DFT results

gas-phase dissociation Et2S2 → CH3CH2SSCH2CH2 + H, parent molecule: diethyl disulfide
functional: B2GP-PLYP-D3(BJ)//ωB97X-D3(BJ)
remark: not checked against measurements
bond dissociation energy at 0 K: 4.17 eV

gas-phase dissociation Ti(C5Me5)(OMe)3 → Ti(C5Me5)(OMe)2 + OCH3
functional: r2SCAN-D4//ωB97X-D3(BJ)
remark: not checked against measurements
bond dissociation energy at 0 K: 3.73 eV